Simulation summary

* δ-InNi (110) surface [Pm-3m]: RPA, on RPBE's structures adsorption energy of OH in the RPA 0.10 eV